Computed values

SrBe(OH)4 [Cc] was studied in HSE06 hybrid DFT, where its calculated band gap equals 6.55 eV.